1. α-NaS (space group P-62m, No. 189): GGA-PBEsol (remark: doubtful: it includes the strain energy of another functional's geometry) formation energy -0.84 eV per atom [observed: formation enthalpy = -201.3 kJ/mol (298 K)]
2. Ta2O5 (space group C2/m), P substituting for O (site 1 of 3), 20% P: GGA-PBE (remark: doubtful: the moment doesn't fit the electron count, so bands are partly filled on this k-mesh) net magnetic moment of the simulation cell (spin only) 0.807 μB, largest local spin magnetic moment μ<sub>spin</sub> 0.250 μB
3. cubic MoCoSi (space group F-43m, No. 216), (110) face, 5.9 Å thick: PET-OMat-S (machine-learned potential) specific surface energy 1.94 J/m^2
4. trigonal ordered Ge<sub>0.25</sub>Si<sub>0.75</sub> (space group P3m1, No. 156), (11-20) face, H-terminated 7.7 Å slab: PET-OMat-S (machine-learned potential) surface energy referenced to the bulk and molecular H<sub>2</sub> 0.121 J/m^2
5. hexagonal AgCd (space group P-6m2, No. 187), (11-20) face, 6.0 Å thick: GGA-PBE (remark: doubtful: it includes the strain energy of another functional's geometry) specific surface energy 0.64 J/m^2
6. double perovskite Ba<sub>2</sub>YNbO<sub>6</sub>, (110) face, 6.0 Å thick: GGA-PBE E<sub>vac</sub> − E<sub>VBM</sub> 4.98 eV
7. InAlPAs (space group R3m), (11-20) surface, 16.3 Å film: PBE+D3(BJ) EA 3.95 eV
8. TiCoSi (space group P31m), neutral Co-on-Si antisite (next to 6 Co and 3 Ti), 27-atom cell, from the pure elements: SevenNet-l3i5 (machine-learned potential) defect formation energy 1.88 eV
9. monoclinic Bi<sub>3</sub>SbSe<sub>2</sub>Te<sub>4</sub> (space group Cm, No. 8), 2D slab, 1-layer slab: HSEsol calculated band gap 1.36 eV
10. tetragonal Zr<sub>2</sub>HfGeO<sub>8</sub> (space group I-4, No. 82): rSCAN (remark: doubtful: it includes the strain energy of another functional's geometry) excess enthalpy over a mechanical mixture of I41/a ZrGeO<sub>4</sub> and I41/a ZrHfO<sub>4</sub> -12.32 meV per atom
11. chalcopyrite CuInSe2 (space group I-42d), (110) surface, 8.2 Å film: GGA-PBE EA 4.31 eV [observed: CuInSe2 (I-42d): electron affinity = 4.58 eV]
12. orthorhombic W<sub>5</sub>MoN<sub>6</sub> (space group Pmm2, No. 25), neutral tungsten monovacancy (site 3 of 3), relative to the pure elements, supercell of 24 atoms: revPBE (remark: doubtful: it includes the strain energy of another functional's geometry) defect formation energy -1.94 eV
13. monoclinic ordered Si<sub>0.25</sub>Ge<sub>0.75</sub>S<sub>2</sub> (space group C2, No. 5), neutral sulfur monovacancy (site 2 of 4), relative to the pure elements, supercell of 24 atoms: PET-OMat-S (machine-learned potential) defect formation energy 1.84 eV
14. rhombohedral GeSb<sub>2</sub>Se<sub>4</sub> (space group R3m, No. 160), 2D slab, 1-layer slab: LDA (remark: doubtful) EA 4.79 eV
15. TiN, (110) face, 9.0 Å thick: GGA-PBE work function 3.08 eV [observed: TiN (Fm-3m): work function = 3.74 eV]
16. rhombohedral GaBP<sub>2</sub> (space group R3m, No. 160): GGA-PBE calculated band gap 0.49 eV